DFT results

C14H34B18CoOS4 [P1]; r2SCAN+rVV10; modulus of rigidity: 7.0 GPa; Young's modulus of elasticity: 17.7 GPa; Poisson's ratio ν: 0.26; volumetric mass density: 1.48 g/cc; hydrostatic bulk modulus: 12.2 GPa; AU: 0.99
CuScSnS4 [Imma]; r²SCAN; modulus of rigidity: 36.5 GPa; Young's modulus of elasticity: 95.0 GPa; Poisson's ratio ν: 0.30; volumetric mass density: 4.14 g/cc; hydrostatic bulk modulus: 79.6 GPa; AU: 0.40
La2CuSbS5 [Ima2]; r²SCAN; modulus of rigidity: 36.1 GPa; Young's modulus of elasticity: 91.4 GPa; Poisson's ratio ν: 0.27; volumetric mass density: 5.31 g/cc; hydrostatic bulk modulus: 64.5 GPa; AU: 0.23
RbGeTaS5 [P-1]; r2SCAN+rVV10; modulus of rigidity: 14.6 GPa; Young's modulus of elasticity: 36.4 GPa; Poisson's ratio ν: 0.25; volumetric mass density: 4.19 g/cc; hydrostatic bulk modulus: 20.0 GPa; AU: 2.9; vs expt.: RbGeTaS5 (triclinic): density = 4.149 g/cm³ (calculated from X-ray cell)
barium nickel tetrafluoride [Cmc2_1]; r2SCAN+U; modulus of rigidity: 30.5 GPa; Young's modulus of elasticity: 78.7 GPa; Poisson's ratio ν: 0.29; volumetric mass density: 5.16 g/cc; hydrostatic bulk modulus: 58.9 GPa; AU: 0.62
ZrPdPtAu [I-4m2]; r²SCAN; modulus of rigidity: 77.0 GPa; Young's modulus of elasticity: 204 GPa; Poisson's ratio ν: 0.33; volumetric mass density: 14.6 g/cc; hydrostatic bulk modulus: 195 GPa; AU: 0.45
TiCrAl6 [P4/mmm]; r²SCAN; modulus of rigidity: 93.2 GPa; Young's modulus of elasticity: 218 GPa; Poisson's ratio ν: 0.17; volumetric mass density: 3.59 g/cc; hydrostatic bulk modulus: 110 GPa; AU: 0.37
La4Mn3TiO12 [P-1]; r2SCAN+U; modulus of rigidity: 66.5 GPa; Young's modulus of elasticity: 174 GPa; Poisson's ratio ν: 0.31; volumetric mass density: 6.36 g/cc; hydrostatic bulk modulus: 147 GPa; AU: 0.58
CaSc2Rh3 [P4/mmm]; r²SCAN; modulus of rigidity: 49.8 GPa; Young's modulus of elasticity: 130 GPa; Poisson's ratio ν: 0.31; volumetric mass density: 6.92 g/cc; hydrostatic bulk modulus: 114 GPa; AU: 0.09
CsReF6 [R-3]; r²SCAN; modulus of rigidity: 6.1 GPa; Young's modulus of elasticity: 16.0 GPa; Poisson's ratio ν: 0.31; volumetric mass density: 5.01 g/cc; hydrostatic bulk modulus: 14.3 GPa; AU: 3.4
LiCoAs [P4/nmm]; r²SCAN; modulus of rigidity: 38.8 GPa; Young's modulus of elasticity: 96.2 GPa; Poisson's ratio ν: 0.24; volumetric mass density: 5.43 g/cc; hydrostatic bulk modulus: 61.2 GPa; AU: 0.90
Tb4N2Se3 [C2/m]; r²SCAN; modulus of rigidity: 41.0 GPa; Young's modulus of elasticity: 104 GPa; Poisson's ratio ν: 0.27; volumetric mass density: 7.18 g/cc; hydrostatic bulk modulus: 71.4 GPa; AU: 0.87